DFT results

When a 2D sheet of Sn2PtS6 (C2/m, #12) (number of layers: 1) is calculated with r²SCAN+D3(BJ), the cleaving energy is 0.31 J/m². We ran r²SCAN+D3(BJ) on a 2D sheet of ordered Hf0.5Ti0.5S0.5Se1.5 (Pm, #6) (number of layers: 1) and found that its cleaving energy is 0.37 J/m². When a sheet of InSeF (C2/m) (2 layers) is calculated with rev-vdW-DF2, the cleaving energy is 0.23 J/m². We ran r²SCAN+D3(BJ) on a 2D sheet of HfSn2S3Se3 (R3, #146) (N = 3 layers) and found that its cleaving energy is 0.31 J/m².